Computed values

Within DFT-PBEsol, sphalerite-type GaN with Sr and Ti occupying 25% and 25% of the cation sublattice, respectively (cell and ions relaxed to zero stress, single Ga24Sr12Ti12N48 SQS cell) (remark: not checked against measurements) is found to have an energy relative to the wurtzite-type (B4) structure of 124.9 meV per formula unit.

Within DFT-PBEsol, zinc blende Al0.75Sc0.25N with Ca on 8.33% of the cation sites and Zr on 8.33% of the cation sites (stress-free, one quasi-random Al28Sc12Zr4Ca4N48 cell) (remark: not checked against measurements) is found to have an energy relative to the wurtzite-type (B4) structure of 118.2 meV per formula unit.

Within DFT (LDA), zinc blende Zn0.67Mg0.33O with Li on 4.17% of the cation sites and compensating vacancies on 2.08% of the O sites (stress-free, one quasi-random Zn30Mg16Li2O47 cell) (remark: not checked against measurements) is found to have an energy relative to the wurtzite-type (B4) structure of 29.3 meV per formula unit.

Within r²SCAN+rVV10, rs-Zn0.67Mg0.33O with 12.5% Y and 6.25% charge-compensating vacancies on the cation sites (cell and ions relaxed to zero stress, single Zn23Mg16Y6O48 SQS cell) (remark: this method missed its lab check) is found to have an energy relative to the wurtzite-type (B4) structure of -63.2 meV per formula unit.

layered hexagonal AlN co-doped with 16.7 cat% Li and 16.7 cat% P, held flat (cell and ions relaxed to zero stress, single Al32Li8P8N48 SQS cell) was studied in DFT-r2SCAN (remark: not checked against measurements), where its energy relative to the wurtzite-type (B4) structure equals 221.2 meV per formula unit.

layered hexagonal BeO doped with 50 cat% Zn, held flat (cell and ions relaxed to zero stress, single Be24Zn24O48 SQS cell) was studied in DFT-r2SCAN (remark: not checked against measurements), where its energy relative to the wurtzite-type (B4) structure equals 236.2 meV per formula unit.

Within DFT (LDA), zinc blende Al0.75Sc0.25N with Ca on 2.08% of the cation sites and O on 2.08% of the anion sites (stress-free, one quasi-random Al35Sc12CaN47O cell) (remark: not checked against measurements) is found to have an energy relative to the wurtzite-type (B4) structure of 105.2 meV per formula unit.

Within DFT (LDA), zinc blende Zn0.67Mg0.33O with Ce on 4.17% of the cation sites and compensating vacancies on 4.17% of the cation sites (stress-free, one quasi-random Zn28Mg16Ce2O48 cell) (remark: not checked against measurements) is found to have an energy relative to the wurtzite-type (B4) structure of 22.7 meV per formula unit.

Sc-doped layered hexagonal Zn0.67Mg0.33O with charge-compensating cation vacancies (Sc on 4.17%, vacancies on 2.08% of cation sites), layers held flat (cell and ions relaxed to zero stress, single Zn29Mg16Sc2O48 SQS cell) was studied in DFT-PBEsol (remark: not checked against measurements), where its energy relative to the wurtzite-type (B4) structure equals 23.6 meV per formula unit.

Within r²SCAN+rVV10, NaCl-type ZnO with 25% Na and 25% Al substitution on the cation sublattice (cell and ions relaxed to zero stress, single Zn24Na12Al12O48 SQS cell) (remark: this method missed its lab check) is found to have an energy relative to the wurtzite-type (B4) structure of -55.0 meV per formula unit.

rock salt Al0.67Sc0.33N with Mg on 8.33% of the cation sites and Si on 8.33% of the cation sites (stress-free, one quasi-random Al24Sc16Si4Mg4N48 cell) was studied in DFT-PBEsol (remark: the same calculation in r2SCAN+rVV10 missed its lab check), where its energy relative to the wurtzite-type (B4) structure equals 54.2 meV per formula unit.

Within HSE06 on r²SCAN+rVV10 geometries, NaCl-type AlN with 8.33% Be and 8.33% Ti substitution on the cation sublattice (cell and ions relaxed to zero stress, single Al40Be4Ti4N48 SQS cell) (remark: the same calculation in r2SCAN+rVV10 missed its lab check) is found to have an energy relative to the wurtzite-type (B4) structure of 244.8 meV per formula unit.